DFT results

LAK on r2SCAN geometries gives the nearest metal to an H on metal at an O vacancy holding two H (charge 0) in amorphous Ga-Zn oxide (Ga:Zn = 1:5) (remark: such values missed their lab check; a learned potential made the glass; most sites include a lasting rearrangement of the glass) a mean absolute ⁶⁷Zn quadrupolar coupling constant C_Q over 10 sites where that atom is Zn of 22.4 MHz, a smallest magnitude of C_Q = e²qQ/h for ⁶⁷Zn among 10 sites where the species is Zn of 14.9 MHz, a maximum magnitude of the ⁶⁷Zn quadrupolar coupling constant C_Q over 10 sites where that atom is Zn of 45.8 MHz, a standard deviation (1σ) of the magnitude of the ⁶⁷Zn quadrupolar coupling constant C_Q over 10 Zn sites of 11.1 MHz, a mean absolute ⁷¹Ga quadrupolar coupling constant C_Q over 6 sites where that atom is Ga of 13.8 MHz and a lowest gallium-71 quadrupolar coupling magnitude C_Q across 6 sites where the atom is gallium of 6.5 MHz.